Computed values

cubic aluminum phosphide, carbon on the phosphorus site, charge -1, no free-carrier scattering, 1e20 defects/cm³ by PBEsol (partly with r²SCAN force constants) + T-matrix and Boltzmann transport (remark: the same calculation in r2SCAN missed its lab check on dopants that give free carriers; the defect's scattering is probably a little low) → decrease in the lattice contribution to the thermal conductivity at 300 K 27 %, increase in thermal resistivity at 300 K 4.5 m K/kW
interstitial W atom inside a free-standing 2H-WS<sub>2</sub> monolayer at +2% biaxial strain by hybrid DFT (HSE06) (remark: the same atoms are lower as another defect; such sites, shapes and spins missed their lab check) → spin magnetic moment per supercell, charge state +1 1 μB, spin magnetic moment per supercell, charge state 0 0.0 μB
gaseous SiF2ClBr, name: bromochlorodifluorosilane by B2GP-PLYP-D3(BJ)//ωB97X-D3(BJ) → vertical ionization energy 11.73 eV, adiabatic IP 11.29 eV
GaF<sub>3</sub>(01-12), fivefold site, reaction Ga* + 3 F* + C2H6(g) → Ga vacancy + GaF2(C2H5)(g) + HF(g) at a top Ga atom (originally bonded to 5 F), 2.01 nm² cell by HSE06-D3(BJ)//r²SCAN+rVV10 (remark: r2SCAN+rVV10 missed its lab check on which materials etch) → overall energy of reaction per atom etched 4.73 eV
a 4-atom Nb cluster on monolayer MoS2, lowest flat-lying form by r²SCAN+rVV10 → minimum Nb–Nb distance within the cluster 2.56 Å, distance to the nearest surface S atom 2.26 Å, cluster net charge from Bader analysis 2.98 e, Σm_Hirshfeld over the cluster atoms (spin only) 2.0 μB, E<sub>adh</sub>, frozen free-cluster reference (positive = bound) 7.65 eV
amorphous indium zinc oxide with an atomic In:Zn ratio of 5:1, O atom (bonded to 3 In and 1 Zn at 1.99 to 2.27 Å), defect-free, quenched sample 2 by LAK on r²SCAN geometries (remark: such values missed their lab check; a learned potential made the glass) → nuclear quadrupole coupling constant C_Q of ¹⁷O 2.17 MHz
wurtzite aluminum nitride, aluminum vacancy neighboring silicon on the aluminum site, in its lowest form at each charge by hybrid DFT (HSE06) (remark: not checked against measurements) → formation enthalpy change ΔH<sub>f</sub> of the defect (q = -1, E<sub>F</sub> = E<sub>VBM</sub>) at -1.5% hydrostatic volumetric strain 13 meV, formation enthalpy change ΔH<sub>f</sub> of the defect (q = -1, E<sub>F</sub> = E<sub>VBM</sub>) at +1.5% hydrostatic volumetric strain -27 meV, ΔE<sub>form</sub> (-2% biaxial strain, (001) plane, q = -1, E<sub>F</sub> at VBM) 192 meV, ΔE<sub>form</sub> (+2% biaxial strain, (001) plane, q = -1, E<sub>F</sub> at VBM) -343 meV, change in defect formation energy at -1% strain under uniaxial stress along [100] for charge state -1, most favorable orientation, Fermi level at the VBM 19 meV, change in defect formation energy at +1% strain under uniaxial stress along [100] for charge state -1, most favorable orientation, Fermi level at the VBM -77 meV
aqueous cleavage of the Si-H bond of Si(SiH3)(CH3)(OH)-H (a cluster model of silicon with carbon) by water, 3 further explicit waters, in pure water, associative path by ωB97M-V/SMD//B3LYP-D4 (remark: this method missed its lab check; the change with temperature is unreliable) → Gibbs energy of activation at 80 °C taken as the largest increase from the reactants or any preceding minimum 129.9 kJ/mol, common logarithm of the transition-state theory (TST) rate per bond per second in pure water at 80 °C -6.3, Gibbs energy of activation at 160 °C taken as the largest increase from the reactants or any preceding minimum 144.3 kJ/mol, common logarithm of the transition-state theory (TST) rate per bond per second in pure water at 160 °C -4.4
MoO2Cl2 adsorbed on Mo(110) precovered with 6.2 O per nm², 1.12 nm² cell by RPBE//rev-vdW-DF2 (remark: the same calculation in rev-vdW-DF2 missed its lab check on clean surfaces; the layer rearranges into a higher form than its reference, and a lower one may exist; an adsorbed state may be short-lived; it may split as it lands) → energy of adsorption (negative = exothermic) -1.68 eV, shift in adsorption energy vs. the clean surface (positive if weaker) 1.20 eV
amorphous phase of In-Ga-Zn-O with 1:1:2 cation stoichiometry, Zn atom (bonded to 4 O; 3.69 Å from the defect) at an O vacancy (charge 0; the missing O was bonded to 2 Ga and 1 Zn; nearest metals Ga at 1.6 Å, Ga at 1.6 Å, Zn at 2.4 Å, Zn at 3.2 Å and Zn at 3.6 Å) by LAK on r²SCAN geometries (remark: such values missed their lab check; a learned potential made the glass; the sign means little, as η is near 1) → QCC C_Q for Zn-67 -23.9 MHz
amorphous Al2O3 on amorphous SiO2, O atom (bonded to 1 Si at 1.60 Å and 1 Al at 1.77 Å with an angle of 131°; 0.5 Å into the amorphous Al2O3 from the interface) in a stack by HSE06 ΔSCF (remark: atoms' shifts narrowly missed their lab check; one small model of the interface) → O 1s core-electron binding energy shift (ΔCEBE), with the a-Al<sub>2</sub>O<sub>3</sub> interior average set to zero -0.46 eV
amorphous phase of In-Ga-Zn-O with 2:2:1 cation stoichiometry, In atom (bonded to 6 O; 3.95 Å from the defect) at interstitial H (charge +1; as a hydroxyl; nearest metals Zn at 2.5 Å, Zn at 2.6 Å, Ga at 2.7 Å, In at 2.7 Å and In at 2.9 Å) by DFT (r2SCAN) (remark: not checked against measurements; a learned potential made the glass; without the cell's charged background, about 0.2 eV higher per unit of positive charge; with the core hole its sign may differ) → initial-state In 1s core-level binding energy shift relative to the In average in the defect-free film 0.19 eV, initial-state In 1s core-level shift (CLS) from the same atom's binding energy in the pristine structure 0.01 eV
otherwise H-covered Si(001)-2×1, band of the antisymmetric Si-H stretch of SiH2 bonded to Ge and Si (one mode per cell) at the reacting site after the step Si2H6(g) → Si2H5* + H* (at the two atoms of one dimer (bare Si and bare Ge)), 2.4 nm² cell by rev-vdW-DF2 (remark: the product may have lower forms) → vibrational frequency in the harmonic approximation 2124 cm⁻¹
gaseous MoCl⁻, septet, anion of: molybdenum monochloride by ωB97X-D3(BJ) (remark: a ground state's spin is unsure) → energy of zero-point vibrations 0.015 eV, vibrational constant ω<sub>e</sub> 242 cm⁻¹
Ir in Fm-3m, jump of one solute Sb atom into a neighboring Ir vacancy, 2.72 Å jump with fractional vector 0, 0.5, 0.5 by LAK + a wind-force scattering model (remark: the same calculation in r2SCAN missed its lab check; its sign is often wrong in transition metals) → electron-wind parameter K = ρZ_wind for I ∥ jump vector, counted negative when the wind drives the atom along the electron flow 82 μΩ-cm
gas-phase dissociation Si(CH2Ph)Cl3 → Si(CH2Ph)Cl2 + Cl by B2GP-PLYP-D3(BJ)//ωB97X-D3(BJ) (remark: not checked against measurements) → energy required to break the bond at T = 0 K 4.72 eV
B substituting for Si at the coincidence interface of C54 TiSi2(001) with two sheets of graphene, substituting for Si 4.6 Å from the interface plane, one solute atom per 0.59 nm², matched at 1:4 surface cells, rotated by 0.1°, graphene strained by -2.8% and -3.4%, with a the shortest axis and c the longest by r²SCAN+rVV10 (remark: not checked against measurements; an idealized interface, with no sites tried inside the graphene; the solute relaxes over 1 Å off that site) → energy of the segregated solute minus that of the solute on a substitutional site in bulk TiSi<sub>2</sub> -0.93 eV
zinc-blende GaP in F-43m, vacancy of Ga next to a vacancy of P, charge +2, spin 1, about Cs symmetry, nucleus: Ga with 4 P at 2.35 to 2.37 Å, 2.35 Å from the atom with the most spin by PBEsol on HSE06 geometries (remark: the isotropic part lacks core polarization) → isotropic hf interaction constant a of ⁶⁹Ga -15.1 MHz, dipolar hyperfine coupling T(⁶⁹Ga) (A∥ = A<sub>iso</sub> + 2T) 1.09 MHz
ordered In<sub>0.125</sub>Al<sub>0.875</sub>N in Cm, no. 8, silicon interstitial, an ordered alloy, with the pure elements as reservoirs by r²SCAN with HSE06 band edges (remark: a lower state may be missing; the guest may have taken a host atom's site; not converged with the cell's size; an unsure finite-size correction; not checked against measurements) → defect formation energy at mid-gap 4.92 eV, most stable charge state with the Fermi level at midgap 4 e
hafnium oxide (HfO<sub>2</sub>) in Pca2<sub>1</sub>, no. 29, fluorine on the oxygen site, charge 0, spin 1/2, on the O site with 3 Hf at a mean 2.10 Å, about C1 symmetry, nucleus: O with 3 Hf at 2.03 to 2.17 Å, 2.17 Å from the atom with the most spin by hybrid DFT (HSE06) (remark: this charge is never the stable one; the electron may be partly the host's own) → atomic p spin population ρ<sub>p</sub> (PAW sphere) 0.021 electrons
monoclinic zirconia in P2<sub>1</sub>/c, no. 14, oxygen vacancy neighboring nitrogen on the oxygen site, charge +1, on the O site with 3 Zr at 2.05 to 2.16 Å and the O site with 4 Zr at 2.15 to 2.27 Å by DFT (r2SCAN) (remark: such values missed their lab check) → initial-state O 1s BE shift vs. pristine bulk (one atom at 2.7 Å from the defect center, lower-valued of 2 distinct environments there) 0.08 eV, initial-state chemical shift of the oxygen 1s binding energy, referenced to the perfect lattice, for the atom with the higher value of 2 distinct kinds lying 2.7 Å from the centre of the defect 0.16 eV, initial-state O 1s BE shift vs. pristine bulk (one atom at 2.9 Å from the defect center, lower-valued of 2 distinct environments there) 0.09 eV, initial-state O 1s core-level binding energy shift relative to the pristine crystal, averaged over 2 atoms at 2.9 Å from the defect center (higher value of 2 inequivalent site types at that distance) 0.38 eV, initial-state O 1s BE shift vs. pristine bulk (one atom at 3.0 Å from the defect center, lower-valued of 2 distinct environments there) 0.17 eV, initial-state chemical shift of the oxygen 1s binding energy, referenced to the perfect lattice, for the atom with the higher value of 2 distinct kinds lying 3.0 Å from the centre of the defect 0.27 eV
tungsten (W) in Im-3m, no. 229, substitutional niobium atom by r²SCAN + defect scattering theory (remark: spin-orbit coupling would change it) → specific residual resistivity (dilute limit) 0.347 μΩ cm per at.%
the reaction Ru(C6H6)(chd)* → Ru(cyclo[CCHCHCHCHCH])(chd)* + H* on Ru(10-11), chd: 1,3-cyclohexadiene by r²SCAN+rVV10//rev-vdW-DF2 (remark: the same calculation in rev-vdW-DF2 missed its lab check) → intrinsic activation energy of the surface step, from the adsorbed reactant 0.55 eV, apparent activation barrier, referenced to the gas-phase reactant -1.80 eV
reaction NiCp2(g) + SiH4(g) → NiSi(s) + 2 CpH(g) + H2(g) by RPBE//rev-vdW-DF2 (remark: this method missed its lab check, putting depositions too far uphill) → ZPE-uncorrected reaction energy (electronic energies only) -1.89 eV, thermodynamic driving force as ΔG of reaction at 200 °C, each gas at 1 bar -2.38 eV, thermodynamic driving force as ΔG of reaction at 300 °C, each gas at 1 bar -2.50 eV, thermodynamic driving force as ΔG of reaction at 400 °C, each gas at 1 bar -2.62 eV
gaseous Ni(C2H4)(CO)2, name: dicarbonyl(ethylene)nickel by binary-encounter-Bethe (BEB) theory on Hartree-Fock orbitals with an ωB97M-V threshold (remark: not checked against measurements; its ionization threshold is unsure; Hartree-Fock's electronic state may differ from DFT's) → electron-impact total ionization cross section (TICS) at 8 eV 0.00822 Å², electron-impact total ionization cross section (TICS) at 10 eV 0.177 Å², electron-impact total ionization cross section (TICS) at 12 eV 0.490 Å², electron-impact total ionization cross section (TICS) at 15 eV 1.25 Å², electron-impact total ionization cross section (TICS) at 20 eV 3.08 Å², electron-impact total ionization cross section (TICS) at 30 eV 6.94 Å²
beta-silicon nitride, nitrogen self-interstitial, net spin 1 μB at charge +2 and 0 μB at charge +1 by DD-r²SCAN (remark: such values missed their lab check) → E<sub>em</sub>^vert (e⁻ capture, initial q = +2) 4.84 eV, vertical optical ionization energy, hole to the valence band, initial charge state +2 2.11 eV
amorphous indium gallium oxide with an atomic In:Ga ratio of 3:1, O atom (bonded to 2 In and 1 Ga at 1.78 to 2.14 Å), defect-free, quenched sample 3 by HSE06 on r²SCAN geometries (remark: such values missed their lab check; a learned potential made the glass) → nuclear quadrupole coupling constant C_Q of ¹⁷O 4.81 MHz
substitutional As at the Mo site 3.1 Å below the Si-terminated (112) surface of tetragonal MoSi<sub>2</sub>, As relaxes off the site by rev-vdW-DF2 → height of As relative to the top atomic plane of the clean surface -2.23 Å, distance of As from the ideal lattice position 0.85 Å, nearest As–Si separation 2.58 Å, nearest As–Mo separation 2.69 Å, q<sub>Bader</sub>(As) -0.32 e, maximum displacement of the host atoms 0.99 Å
rutile tin dioxide, oxygen self-interstitial, charge +1, spin 1/2, about C1 symmetry, nucleus: O with 3 Sn at 2.05 to 2.11 Å, 2.63 Å from the atom with the most spin by hybrid DFT (HSE06) → atomic p spin population ρ<sub>p</sub> (PAW sphere) 0.012 electrons
a-Ta<sub>2</sub>O<sub>5</sub> surface with an areal OH density of 4.7 × 10¹⁴ cm⁻², reaction O-H* + HfCp(NMe2)3 → O-Hf(C5H5)(NMe2)2* + HNMe2 (first ligand exchange), 1.27 nm² cell by rev-vdW-DF2//r²SCAN+rVV10 (remark: r2SCAN+rVV10 missed its lab check on barriers; no saddle was found; one patch of a glass that a learned potential made; the barrier from the intact adsorbed state is unknown) → overall ΔE‡ including the desorption step (greatest rise from any state to any that follows it) 0.86 eV
amorphous In-Ga-Zn oxide (In:Ga:Zn = 5:1:3), Zn atom (bonded to 4 O at 1.94 to 2.24 Å), defect-free, quenched sample 4 by HSE06 on r²SCAN geometries (remark: such values missed their lab check; a learned potential made the glass) → QCC C_Q for Zn-67 25.4 MHz
Al-doped 4H-SiC (P6₃mc, 1.56% of Si sites substituted, 7.6×10²⁰ cm⁻³), periodic array of neutral dopants, site beside 4 C (hexagonal), at the undoped r2SCAN lattice, site symmetry 3m, no spin-orbit coupling by DFT (r2SCAN) (remark: not checked against measurements; another form is close in energy, and other methods may prefer it) → valence band maximum relative to the Fermi level 0.119 eV, E<sub>C</sub> − E<sub>F</sub> 2.700 eV